DFT results

LiSrZrNbO6 (space group F-43m) by r2SCAN => formation energy per atom -3.15 eV per atom
TaPtAs2Br2 (space group Pm, no. 6) by LDA (remark: doubtful: it includes the strain energy of another functional's geometry) => formation energy per atom -0.43 eV per atom
HfSSe (space group P-3m1, no. 164), 12% unlike-species pairs, P-3m1 ordering by r2SCAN (remark: doubtful: it includes the strain energy of another functional's geometry) => formation energy per atom -1.68 eV per atom
LiF (lithium fluoride) (space group Fm-3m, no. 225) by LDA => formation energy per atom -3.22 eV per atom; vs measured: formation enthalpy = -612.1 kJ/mol, or -3.172 eV/atom (cubic, 298 K)
CoRuGeSi (space group P4mm, no. 99) by PET-OMat-S (machine-learned potential) => formation energy per atom -0.19 eV per atom
AgCuBr2 (space group P-4m2, no. 115) by vdW-DF-cx => formation energy per atom -0.36 eV per atom
Co3Fe (space group C2/m, no. 12) by PBE => formation energy per atom 0.02 eV per atom
GeSi2C2Sn (space group P3m1) by rev-vdW-DF2 (remark: doubtful: it includes the strain energy of another functional's geometry) => formation energy per atom 0.43 eV per atom
LiInO2 (lithium indium oxide) (space group P6_3/mmc, no. 194) by PBE => formation energy per atom -1.62 eV per atom
BiInS2Te (space group Imm2, no. 44) by PBEsol (remark: doubtful: it includes the strain energy of another functional's geometry) => formation energy per atom -0.21 eV per atom
InGaO2 (space group P4mm, no. 99) by LDA (remark: doubtful: it includes the strain energy of another functional's geometry) => formation energy per atom -1.22 eV per atom
SrBiCuO3 (space group Cmcm) by SevenNet-l3i5 (machine-learned potential) => formation energy per atom -1.32 eV per atom